formula, space group, case, functional, remark, configurational energy relative to the ordered P-4m2 structure containing 100% unlike pairs [meV atom⁻¹]
Ga2CuIr2CrTi2, P-4m2, "P-4m2 chemical order, 33% hetero-pairs", MACE-MPA-0 (machine-learned potential), -, 76.63
Pd2TiZrSi2, P-4m2, "P-4m2 chemical order, 67% hetero-pairs", PET-OMat-S (machine-learned potential), -, 336.5
Ti2Ru2CoCuAl2, P-4m2, P-4m2 order with 33% unlike pairs, DFT (r2SCAN), doubtful, -27.55
AlZnCo2Rh2Ti2, Fmm2, -, MS-B86bl, doubtful: it includes the strain energy of another functional's geometry, 61.10
Ga2Ir2Fe2TiZr, I222, -, MS-B86bl, doubtful: it includes the strain energy of another functional's geometry, 92.66
Al2PtRh2IrMn2, P-4m2, "P-4m2 chemical order, 33% hetero-pairs", SevenNet-l3i5 (machine-learned potential), -, 31.60